DFT results

clean W(110) surface versus an a-SiO2 surface with 4.1 OH groups per nm², initial uptake of HfCl4 after the inhibitor trimethoxy(propyl)silane (100 Pa; a full layer wherever it stays), precursor gas at 10 Pa
functional: transition-state theory on optB88-vdW//r²SCAN+rVV10 (no better than guessing on published processes)
remark: r2SCAN+rVV10 missed its lab check on sticking probabilities; first steps on ideal surfaces, not a film's selectivity; one patch of a glass that a learned potential made; the slab has a lower form; this approach missed its lab check on selectivity
lg of the substrate-to-substrate uptake rate ratio, W(110) divided by SiO2, T = 150 °C: 0.0